DFT results

PtCoNiCu3 (space group Cm) | r2SCAN meta-GGA | density of states within about 0.4 eV of the Fermi level: 0.657 states/eV per atom | spin polarisation near the Fermi level: -43.67 % | largest spin moment on one atom: 2.031 μB | energy of mixing from PtNi2Cu3 and PtCo2Cu3 in the Amm2 structure: -0.088 meV/atom
In2Al4N5As (space group P3m1), substitutional Cd impurity at the In site (site 1 of 2), 1 out of 6 | r2SCAN meta-GGA | substitution energy: 0.44 eV
Rh2CoSe6, (100) slab, thickness t ≈ 9 Å (ordered-cell indices), Te substitution at the outermost Se sites | rMS-RPBEl | work function: 4.43 eV
ZnAl2Se3Te (space group P1), substitutional Cu impurity at the Zn site, 1 out of 5 | r2SCAN+D3(BJ) | net spin moment of the cell: 1 μB | largest spin moment on one atom: 0.269 μB
(1 1 0) La2InGa surface (space group Fm-3m), thickness t = 10.8 Å | DFT (PBEsol) | density of states within about 0.2 eV of the Fermi level: 0.798 states/eV per atom
Rh2Pd7 (space group P-31m), neutral antisite Rh on the Pd sublattice (next to 6 Pd and 6 Rh), 27-site supercell | HISS | density of states within about 0.4 eV of the Fermi level: 1.054 states/eV per atom
(1 1 0) Cs2MnCl6 surface (space group Fm-3m), thickness t = 3.6 Å | PBEsol+SOC (remark: doubtful: it includes the strain energy of another functional's geometry) | surface energy: 0.12 J/m2
Sn4Sb2TeSe (space group Fmm2), neutral Sb vacancy, 32-atom cell, from the pure elements | PET-OMAD-S (machine-learned potential) | formation energy: 0.77 eV
(11-20) InGa3AsSb3 surface (space group R3m), thickness t = 4.3 Å | DFT-LDA (remark: doubtful: it includes the strain energy of another functional's geometry) | surface energy: 0.51 J/m2
(0 1 0) HfW2RuO8 surface (space group Cmm2), thickness t = 3.4 Å | r2SCAN meta-GGA | electron affinity: 6.60 eV
MgCo3Al2 (space group P4/mmm) | HSE06 hybrid DFT (remark: doubtful: it includes the strain energy of another functional's geometry) | formation energy: -0.18 eV/atom
Sc2IrO6 (space group P42/mnm) | DFT (PBEsol) | lowest optical phonon at the zone centre (negative if imaginary): 95.20 cm⁻¹